{"compound": "BSe", "space_group": "R3̄m", "system": "biaxial ε∥ = -2%, (0001) plane", "method": "MACE-MPA-0+D3(BJ) (machine-learned potential)", "remark": "doubtful: it relaxed to a cell whose proportions differ from the given one's by over 8%", "volume [Å³/atom]": 18}
{"compound": "Ti₃SnO₈", "space_group": "C222", "method": "AM05", "computed band gap [eV]": 2.3}
{"compound": "IrCuAl₂", "space_group": "Fm3̄m", "method": "HISS", "computed band gap [eV]": 0.0}
{"compound": "MgPb₃SnTe₅", "space_group": "R3m", "method": "GGA-PBEsol", "hole mass (harmonic mean over directions) [m_e]": 0.109}
{"compound": "Au₂AgBi₃In₂", "space_group": "C222", "method": "HSE06", "computed band gap [eV]": 0.0}
{"compound": "Li₂HfP₂", "space_group": "P3̄m1", "method": "HSE03", "remark": "without LO-TO splitting", "highest zone-center phonon [cm-1]": 431}
{"compound": "Ca₆STeSe₄", "space_group": "C2/m", "method": "GGA-PBEsol", "remark": "doubtful", "electron effective mass [m_e]": 0.37}
{"compound": "Y₅ScN₆", "space_group": "C2/m", "method": "r²SCAN", "lowest optical phonon at the zone centre (negative if imaginary) [cm⁻¹]": 119.1, "mean lattice thermal conductivity at 300 K [W/(m K)]": 8.387, "mean lattice thermal conductivity at 300 K with a single isotope of each element [W/(m K)]": 8.388}
{"compound": "NbWV₄", "space_group": "F4̄3m", "method": "HSE06", "lowest optical phonon at the zone centre (negative if imaginary) [cm⁻¹]": 171.6}
{"compound": "Ba₂SnSbO₆", "space_group": "Fm3̄m", "method": "vdW-DF-cx", "density of states within about 0.2 eV of the Fermi level [states/eV per atom]": 0.089}
{"compound": "AgCuZnSiTe₄", "space_group": "I4̄", "method": "HSE03+SOC", "lowest optical phonon at the zone centre (negative if imaginary) [cm⁻¹]": 45.78}
{"compound": "Mg₂CdHg₄Se₇", "space_group": "R3m", "method": "HSE06", "computed smallest direct gap [eV]": 0.579}